| crystal | space group | case | method | remark | result |
|---|---|---|---|---|---|
| zinc-blende indium antimonide | - | Al at the In position (Al(In)), 1/16 substitution | vdW-DF-C09 | - | theoretical gap between filled and empty levels 0.000 eV |
| α-diplatinum silicide | - | Ca at the Pt position (Ca(Pt)), 1/16 substitution | GGA-PBEsol | - | density of states within about 0.4 eV of the Fermi level 0.423 states/eV per atom |
| intermetallic V2CrMn(110) | Fm-3m | 6.1 Å thick layer | HISS | - | theoretical band gap 0.00 eV |
| ordered SrS0.2Se0.8(100) | I4/mmm | 6.5 Å thick layer | HISS | - | ionization energy 4.40 eV |
| ordered Mg0.25Cd0.5Zn0.25O | P2/m | neutral Cd on the Mg site (Cd(Mg)), relative to the pure elements, supercell of 32 atoms | GGA-PBEsol | - | formation energy 3.54 eV |
| KNaPH(11-20) | P3m1 | 9.9 Å thick layer | r2SCAN+D3(BJ)-ATM | - | electron affinity 2.01 eV |
| CoPS (cobalt phosphosulfide) | Pca21 | (100) slab, 10.7 Å thick layer | GGA-PBEsol | - | electron affinity 4.95 eV |
| ordered ZrCuSi0.5Ge0.5As | P-4m2 | - | HSE06 hybrid DFT | doubtful: it includes the strain energy of another functional's geometry | energy of mixing from ZrCuGeAs and ZrCuSiAs in the P4/nmm structure 1.568 meV/atom |
| calcium palladium indium germanide (Ca3Pd2In3Ge) | P-62m | (10-10) slab, 6.6 Å thick layer | HSE12s | doubtful: it includes the strain energy of another functional's geometry | surface energy 0.84 J/m² |
| intermetallic Zr2MnZn | P4/mmm | neutral Zr on the Zn site (Zr(Zn)), supercell size: 32 atoms | r2SCAN meta-GGA | - | density of states within about 0.4 eV of the Fermi level 0.863 states/eV per atom |
| sodium barium ruthenium oxide (NaBa2RuO6) | Fm-3m | - | SevenNet-l3i5 (machine-learned potential) | - | formation energy -1.77 eV per atom |
| CsGeTaS5(100) | P-1 | 13.2 Å thick layer | HSE06 hybrid DFT | - | ionization energy 5.87 eV |
| vanadium titanium oxide (V2Ti2O7) | C2/m | Fe at the Ti position (Fe(Ti)), 1/6 substitution | r2SCAN+rVV10 | - | net spin moment of the cell 16 μB; largest spin moment on one atom 3.767 μB |
| intermetallic Mg2Rh | I4/mmm | neutral missing Rh atom (v(Rh)), supercell size: 27 atoms | HSE06 hybrid DFT | - | density of states within about 0.4 eV of the Fermi level 0.264 states/eV per atom |
| intermetallic CoPd6Zn | P4/mmm | neutral O interstitial defect (O(i)), supercell size: 32 atoms | r2SCAN meta-GGA | - | largest shift of a host atom 0.257 Å |
| intermetallic HfPd3 | Pm-3m | Zr at the Hf position (Zr(Hf)), 1/8 substitution | vdW-DF2 | doubtful: the average over energy may be far from the value at the Fermi level itself, and can even change the other way | density of states within about 0.4 eV of the Fermi level 0.798 states/eV per atom |
| AgC4NH3I | P-1 | neutral missing C atom (v(C)) (site 4 of 4), relative to the pure elements, supercell of 60 atoms | MACE-MPA-0+D3(BJ) (machine-learned potential) | - | formation energy 2.36 eV |
| intermetallic Co4Pt4Ni | I4/mmm | - | DFT-LDA | - | magnetic moment 0.93 μB per atom |
| intermetallic LaRu | P63/mmc | - | GGA-PBEsol | - | formation energy -0.10 eV per atom |
| radium magnesium sulfide (RaMg2S3) | Immm | (010) slab, 7.8 Å thick layer | r2SCAN+D4 | - | surface energy 0.59 J/m² |
| ordered Ni5AlSe0.5S1.5 | Amm2 | - | mBEEF | doubtful: it includes the strain energy of another functional's geometry | energy of mixing from Ni5AlSe2 and Ni5AlS2 in the I4/mmm structure -1.348 meV/atom |
| beta-InSe | P63/mmc | Re substituting for Se, 6.25% Re | r2SCAN+rVV10 | - | net spin moment of the cell 3 μB; largest spin moment on one atom 2.371 μB |
| Sc2S3 (scandium(III) sulfide) | Fddd | (010) slab, 7.7 Å thick layer | vdW-DF3-opt1 | - | ionization energy 5.68 eV |
| ordered InP0.5As0.5(11-20) | P-6m2 | 3.9 Å thick layer | r2SCAN meta-GGA | doubtful | density of states within about 0.2 eV of the Fermi level 0.338 states/eV per atom |